DFT (r2SCAN) run on tetragonal perovskite BTO, yttrium at the barium position (YBa) (remark: the perfect host is probably unstable at 0 K) finished: Bader charge of the Y atom in charge state +1 = 2.26 e
LC-ωPBE-D3(BJ)/SMD//B3LYP-D4 run on the aqueous cleavage of the Si-Si bond of SiH3-SiH3 (a cluster model of silicon) by water (helped by ethylenediamine), 3 further explicit waters, etchant at 1 mol/L, associative path (remark: this method missed its lab check; the change with temperature is unreliable) finished: decadic logarithm of the Eyring–Polanyi rate per bond in s⁻¹ at 80 °C with etchant at 1 mol dm⁻³ = 0.1
r²SCAN+rVV10//rev-vdW-DF2 run on the reaction cyclo[CCH(O)CHCHCHCH]* → cyclo[CCH(O)CCHCHCH]* + H* on Mo(111) (remark: the same calculation in rev-vdW-DF2 missed its lab check) finished: forward barrier Ea,fwd, referenced to the adsorbed reactant = 0.93 eV
CCSD(T)//ωB97X-D3(BJ) run on gas-phase DEA reaction SiFCl3 + e⁻ → SiFCl2⁻ + Cl (remark: not checked against measurements) finished: 0 K thermochemical limit for the reaction = 2.03 eV
r²SCAN-D4//ωB97X-D3(BJ) run on gas-phase dissociative electron attachment e⁻ + SiCl3(OiPr) → SiCl3 + OiPr⁻ (remark: not checked against measurements) finished: 0 K thermochemical limit for the reaction = 3.10 eV
DFT (PBEsol) run on hexagonal titanium (Ti) (space group P6_3/mmc), random substitution of titanium by aluminum, concentration of 6.2 per 100 host sites finished: shortest Al–Al distance = 2.78 angstrom, closest Al···Ti contact = 2.78 angstrom, shortest Ti–Ti distance = 2.76 angstrom
PBEsol on r²SCAN geometries run on hexagonal tantalum disilicide (TaSi2) (space group P6_222), lithium impurity atoms dissolved, Δμi ≤ 0 and vacancy E_f ≥ 0 as the only bounds on the rich limits, no limits from other compounds (remark: not checked against measurements) finished: Q_int (equilibrium, Ta-rich, from the most stable site) = 3.84 eV, Q_int (equilibrium, Si-rich, from the most stable site) = 3.64 eV
r²SCAN+rVV10 run on otherwise clean AlN(10-10), reaction In(CH3)3(g) + NH2* → NH(In(CH3)2)* + CH4(g) (exchange with a surface group; the two bonds swap partners) at a surface Al atom, a neighbouring N bears H, 1.23 nm² cell (remark: the reference surface relaxed to a lower form; the surface rearranged as it relaxed) finished: zero-point vibrational contribution to the activation energy out of the adsorbed precursor state = -0.16 eV, ΔZPE of the transition state relative to the separated reactants = -0.09 eV, zero-point correction to E_ads before reaction = 0.06 eV
r²SCAN + Boltzmann transport with a constant mean free path run on β-calcium, at the r2SCAN equilibrium geometry (remark: not checked against measurements; the lattice has imaginary phonons at 295 K in one or more functionals) finished: Δρ⊥/ρ0 (orbital, averaged over three axes, Bλ = 100 T·nm) = 2.8 %, Δρ⊥/ρ0 (orbital, averaged over three axes, Bλ = 1000 T·nm) = 51 %, ordinary (orbital) longitudinal magnetoresistance averaged over three axes at a field–mean-free-path product of 100 T nm = 2.3 %, ordinary (orbital) longitudinal magnetoresistance averaged over three axes at a field–mean-free-path product of 1000 T nm = 42 %
LAK on r²SCAN geometries run on amorphous oxide with a metal composition of In:Ga:Zn = 3:1:2, O atom (bonded to 3 In; 3.51 Å from the defect) at interstitial H (charge -1; as a hydroxyl; nearest metals In at 2.7 Å, In at 2.8 Å, In at 2.8 Å, Ga at 2.9 Å and Zn at 3.3 Å) (remark: such values missed their lab check; a learned potential made the glass; it may ionize in a larger cell; metals trap two of the electrons, and in HSE06 such forms are almost never as stable as charge +1) finished: C_Q(¹⁷O) = 5.77 MHz
r²SCAN-D4//PBE0-D3(BJ) run on gas-phase reaction BiH2Br → BiH + HBr (remark: not checked against measurements; spin-orbit coupling is treated only roughly) finished: reaction enthalpy ΔHr at T = 298 K = 93.2 kJ/mol
r²SCAN+rVV10 + spin-orbit coupling run on vacancy of Te beside a vacancy of Te across the layer in free-standing monolayer 2H-MoTe2 (remark: such values missed their lab check) finished: trap level Et − Ev (0/-) = 0.92 eV, trap depth Ec − Et (0/-) = 0.12 eV, (0/-1) charge transition level relative to the vacuum level = -4.03 eV, trap level Et − Ev (-/2-) = 1.50 eV, trap depth Ec − Et (-/2-) = -0.47 eV, (-1/-2) charge transition level relative to the vacuum level = -3.44 eV
DFT (PBEsol) run on hexagonal PdSrAs (space group P6_3/mmc), at the r2SCAN equilibrium geometry finished: product of bulk resistivity and electron mean free path for current along a, with constant mean free path = 11.3 ×10⁻¹⁶ Ω m², resistivity–mean free path product for transport along c, constant-λ approximation = 61.6 ×10⁻¹⁶ Ω m², resistivity-mean free path product ρλ in the constant-λ approximation (from the orientationally averaged conductivity) = 15.5 ×10⁻¹⁶ Ω m²
PBE0-D3(BJ) run on gas-phase reaction VBr3 → VBr2 + Br finished: ΔH_diss(298 K) of the bond = 276.3 kJ/mol, molar reaction entropy Δ_rS_m at 298 K and 1 bar = 117 J/(mol K)
HSE06 at r²SCAN's lattice run on β-silicon nitride, carbon at the silicon position neighboring oxygen at the nitrogen position (CSi–ON), q = -1, point group C1 finished: ⟨d(C–N)⟩ over 3 N neighbors of the defect C = 1.512 angstrom, ⟨d(O–Si)⟩ over 2 Si neighbors of the defect O = 1.634 angstrom
HSE06-D3(BJ)//r²SCAN+rVV10 run on amorphous SiO2 with 4.1 OH per nm², etch step (*O)3Si(OH) + HF(g) → (*O)2SiF(OH) + *OH (HF breaking the Si-O back bond), at a site where one Si atom starts bonded to O at 1.60, O at 1.63, O at 1.64, O at 1.64 Å, 1.45 nm² cell (remark: not checked against measurements; one patch of a glass that a learned potential made; one site of one small amorphous model; the surface is metastable, as it has a lower form) finished: adsorption energy of the unreacted molecule (negative = exothermic) = -0.56 eV, reaction energy with the separated reactants as the zero of energy = -1.10 eV, ΔE (separated reactants → product, best site) = -1.56 eV
harmonic transition-state theory on RPBE//rev-vdW-DF2 run on decomposition of an adsorbed C6 chain to adsorbed CCCC and adsorbed C2 on CoAl(110) with mixed Al/Co termination, chain-C6: a chain of bare carbon atoms (remark: the program warned about an electronic state; the barrier may be too low, as DFT didn't follow the whole path) finished: log10 kb (s⁻¹ per site, unit coverages) at 300 °C = 1.0
hybrid DFT (HSE06) run on O-deficient site (V_O) with added N close to the a-SiO2/a-InGaZnO4 interface, distance from interface 2 into the amorphous InGaZnO4: 1.2 Å (remark: one site in one model) finished: spin-only total magnetic moment of the supercell, charge state +1 = 0.00 Bohr magnetons, shortest bond distance from the N atom, to a neighbouring O, charge state +1 = 1.462 angstrom, IAO charge of the N atom, charge state +1 = -0.62 e
ωB97M-V//r²SCAN+rVV10 with a CCSD(T) cluster correction run on Si(111) with one H on each top Si atom, etch step (*Si)GeCl3 + HF(g) → *SiH + GeCl3F(g) (HF breaking the last Ge-Si back bond), 1.15 nm² supercell (remark: not checked against measurements) finished: adsorption energy of the unreacted molecule (negative = exothermic) = -0.21 eV, ΔEr from isolated reactants to desorbed products = 0.38 eV, reaction energy to the adsorbed products, referenced to the separated reactants, excluding desorption = 0.09 eV, product desorption energy = 0.29 eV
ωB97M-V//ωB97X-D3(BJ) run on gaseous ZnEt(iPr), name: ethyl(isopropyl)zinc finished: energy change on structural relaxation of the cation after vertical ionization = -0.49 eV
r²SCAN on r²SCAN+rVV10 geometries run on gaseous 4-methylamino-3-penten-2-one (Hacnac), N atom (bonded to H and 2 C; donating an H bond to O), isolated molecule finished: ground-state QTAIM charge of N = -1.35 e, final-state partial charge on N from Bader analysis, including the charge of the core hole = -1.32 e
PBEsol ΔSCF on r²SCAN+rVV10 geometries run on adsorbate-free Rh (111) facet, Cl atom (in AlCl2; bonded to Al) of reacted AlCl3 (split into AlCl2 (on Rh) and Cl (on Rh)), surface concentration Γ = 1.01 nm⁻² (remark: its lab check passed, but had no case like this; other products may be lower) finished: binding energy Eb of the chlorine 2p3/2 level with respect to the Fermi energy after calibration to one experimental line = 198.42 eV
DFT (PBEsol) run on cubic copper (Cu) (space group Fm-3m), substitutional gold dopant (AuCu) (remark: this method missed its lab check) finished: ΔEf at a hydrostatic volume change ΔV/V0 = -1.5% = 108 meV, ΔEf at a hydrostatic volume change ΔV/V0 = +1.5% = -101 meV, change in defect formation energy at -2% biaxial strain in the (111) plane = 198 meV, change in defect formation energy at +2% biaxial strain in the (111) plane = -161 meV, formation energy relative to the unstrained crystal at -1% strain under [100] uniaxial stress = 13 meV, formation energy relative to the unstrained crystal at +1% strain under [100] uniaxial stress = -12 meV
scalar-relativistic PBE0 run on neutral Se atom interacting with a neutral Bi atom in vacuum, head-on impact, CM-frame energies, lowest electronic state obtained (remark: not checked against measurements; lacks spin-orbit coupling, which matters here) finished: closest-approach distance at 1 eV = 1.944 angstrom, closest-approach distance at 3 eV = 1.871 angstrom, closest-approach distance at 10 eV = 1.711 angstrom, closest-approach distance at 30 eV = 1.493 angstrom, closest-approach distance at 100 eV = 1.209 angstrom